DFT results

cubic Y2O3 (Ia-3), Hf on Y's site next to interstitial H, charge -1, spin 1/2, on the Y site with 6 O at a mean 2.28 Å, about C1 symmetry, nucleus: O with 4 Y at 2.21 to 2.30 Å, 2.25 Å from the atom with the most spin by r²SCAN on HSE06 geometries => N↑ − N↓ in the atom's Voronoi cell 0.063 electrons
4H-SiC (P63mc), vanadium (V, which isn't a vacancy) on Si's site next to a vacancy of Si, 4H polytype, charge -2, spin 1/2, on the hexagonal site of Si and the quasi-cubic site of Si, about C1 symmetry, nucleus: Si with 4 C at 1.82 to 1.91 Å, 1.82 Å from the atom with the most spin by DD-PBE0 on HSE06 geometries (remark: the ground state is unsure) => N↑ − N↓ in the atom's Voronoi cell 0.007 electrons
HfO2 (Pca21, no. 29), Sr_Hf-Y_Hf complex, charge 0, spin 1/2, about C1 symmetry, nucleus: Hf with 7 O at 2.02 to 2.25 Å, 4.39 Å from the atom with the most spin by HSE06 (remark: a lower, rearranged state exists; the electron may be partly the host's own) => N↑ − N↓ in the atom's Voronoi cell 0.002 electrons, p-orbital spin population in the atom's PAW sphere 0.001 electrons
zinc-blende InP (F-43m), O on P's site next to Si on In's site, charge +1, spin 1/2, about Cs symmetry, nucleus: In with 4 P at 2.55 to 2.57 Å, 4.16 Å from the atom with the most spin, mean of 2 alike by DD-PBE0 on HSE06 geometries (remark: this charge is never the stable one) => N↑ − N↓ in the atom's Voronoi cell 0.013 electrons
c-Si, Zn_Si-Na_i complex, charge 0, spin 1/2, about Cs symmetry, nucleus: Si with 4 Si at 2.33 to 2.35 Å, 3.86 Å from the atom with the most spin by PBEsol on HSE06 geometries (remark: probably depends on the cell's size) => N↑ − N↓ in the atom's Voronoi cell 0.022 electrons
ZB GaAs, As_Ga-Ga_As complex, charge +1, spin 1/2, about Cs symmetry, nucleus: As with 4 Ga at 2.45 to 2.46 Å, 3.97 Å from the atom with the most spin, mean of 2 alike by PBEsol on HSE06 geometries (remark: probably depends on the cell's size; sensitive to the k-mesh) => N↑ − N↓ in the atom's Voronoi cell 0.020 electrons
hexagonal La2O3 (P-3m1), Sr on La's site next to interstitial H, charge -1, spin 1/2, about Cs symmetry, nucleus: La with 7 O at 2.32 to 2.77 Å, 4.78 Å from the atom with the most spin, mean of 2 alike by DD-PBE0 on HSE06 geometries (remark: this charge is never the stable one) => N↑ − N↓ in the atom's Voronoi cell 0.004 electrons
α-quartz SiO2, Tc_Si, charge -1, spin 2, about C2 symmetry, nucleus: Si with 4 O at 1.58 to 1.63 Å, 3.19 Å from the atom with the most spin, mean of 2 alike by PBEsol on HSE06 geometries => N↑ − N↓ in the atom's Voronoi cell 0.015 electrons